Simulation summary

1. cassiterite (SnO2), carbon atom occupying an oxygen lattice site (C_O), q = +4: r2SCAN (remark: such values missed their lab check, which had only other elements; metastable, as the same atoms form a lower defect; a lower, rearranged state exists) Sn 3d binding energy shift relative to defect-free bulk in the initial-state approximation (single atom 2.0 Å from the defect centre) 1.73 eV, Sn 3d binding energy shift relative to defect-free bulk in the initial-state approximation (single atom 2.5 Å from the defect centre) 1.95 eV, Sn 3d binding energy shift relative to defect-free bulk in the initial-state approximation (single atom 2.8 Å from the defect centre) 1.75 eV, Sn 3d binding energy shift relative to defect-free bulk in the initial-state approximation (single atom 3.1 Å from the defect centre) 1.85 eV, Sn 3d binding energy shift relative to defect-free bulk in the initial-state approximation (single atom 3.6 Å from the defect centre) 1.61 eV